Computed values

HSE06 predicts that the (100) surface of sodium cadmium antimonide NaCdSb (space group #62) (outermost layer Na, subsurface Cd, from the bulk band edges) has an electron affinity of 2.36 eV.

r2SCAN gives a (110)-oriented ordered Ba1.5Ca0.5Sn surface (space group #72) (outermost layer half a plane of Ba, subsurface Ba, from the bulk band edges) an electron affinity of 1.75 eV.

r2SCAN predicts that a (001)-oriented BrHK2O surface (space group #11) (outermost layer K, subsurface Br, from the bulk band edges) has an electron affinity of 0.46 eV.

r2SCAN predicts that a (110)-oriented AuGeP surface (space group #5) (outermost layer Ge, subsurface Au, from the bulk band edges) has an electron affinity of 4.20 eV.

r²SCAN+rVV10 predicts that a (101)-oriented C2H3KS3 surface (space group #14) (outermost layer H, subsurface H (out of CH), CH (out of KCHS), S, S, KS (out of KCHS), C (out of CH) and H, from the bulk band edges) has an electron affinity of 2.78 eV.

r²SCAN+rVV10 gives the (010) surface of SnS (space group Cmc21) (ending in Sn over S, from the bulk band edges) an electron affinity of 3.62 eV. In the lab, SnS (Pnma) shows an electron affinity of 3.65 eV (single crystal, 300 K, XPS and IPES).

HSE06 predicts that the (101) surface of RhTaO4 (space group I41md) (ending in half a plane of Rh over O, from the bulk band edges) has an electron affinity of 3.91 eV.

HSE06 gives the (102) surface of ZnTaO3 (space group P-1) (ending in O over O and Zn, from the bulk band edges) an electron affinity of 3.45 eV.

r2SCAN predicts that a (0001)-oriented In6O12Te surface (space group #148) (outermost layer 3 O, subsurface 3 O and 3 In, from the bulk band edges) has an electron affinity of 5.48 eV.

HSE06 predicts that a (110)-oriented As4BeSi2Zn surface (space group #82) (outermost layer ZnSiAs2, subsurface BeSiAs2, from the bulk band edges) has an electron affinity of 3.70 eV.

HSE06 predicts that a (001)-oriented AsHgS3Tl surface (space group #64) (outermost layer Tl, subsurface AsS2, from the bulk band edges) has an electron affinity of 2.92 eV.

HSE06 gives a (001)-oriented ordered In0.5Al0.5P surface (space group #122) (outermost layer half a plane of InAl, subsurface 2 P, from the bulk band edges) an electron affinity of 3.01 eV.

r2SCAN gives a (110)-oriented AlBMgO4 surface (space group #62) (outermost layer BO, subsurface 2 O and O, from the bulk band edges) an electron affinity of 0.92 eV.

r2SCAN gives the (10-10) surface of calcium vanadium oxide Ca4V2O9 (space group #165) (outermost layer 2 Ca, subsurface O, from the bulk band edges) an electron affinity of 1.27 eV.

HSE06 predicts that a (10-1)-oriented LaMo2O9Sb surface (space group #15) (outermost layer Sb, subsurface half a plane of O, O, O, Mo, half a plane of O and MoO, from the bulk band edges) has an electron affinity of 3.11 eV.

r²SCAN+rVV10 predicts that a (110)-oriented Al2GeTe surface (space group #122) (outermost layer Al, subsurface GeTe, from the bulk band edges) has an electron affinity of 3.77 eV.

HSE06 gives a (010)-oriented marcasite-type As2Os surface (outermost layer As, subsurface Os, from the bulk band edges) an electron affinity of 4.61 eV.

HSE06 predicts that a (13-3)-oriented monoclinic Li2O3Ti surface (outermost layer Li2O3Ti, subsurface Li2O3Ti, from the bulk band edges) has an electron affinity of 2.36 eV.

HSE06 gives a (010)-oriented AlBa3FO4 surface (space group #62) (outermost layer Ba, subsurface O, from the bulk band edges) an electron affinity of -1.70 eV.

HSE06 gives the (101) surface of PtP2O6 (space group Pmna) (ending in half a plane of O over O and P, from the bulk band edges) an electron affinity of 4.53 eV.

HSE06 gives a (001)-oriented orthorhombic AlDyO3 surface (outermost layer 2 O, subsurface O, from the bulk band edges) (remark: 4f levels left out) an electron affinity of 0.14 eV.

HSE06 gives the (001) surface of Ba2Ag(PO4)2 (space group C2/m) (ending in O over O and Ba, from the bulk band edges) an electron affinity of 4.28 eV.

r²SCAN+U predicts that a (001)-oriented CoFeO5P surface (space group #62) (outermost layer 2 O, subsurface Fe, from the bulk band edges) has an electron affinity of 4.35 eV.

HSE06 gives a (100)-oriented CdN2Si surface (space group #33) (outermost layer N, subsurface CdSi, from the bulk band edges) an electron affinity of 3.16 eV.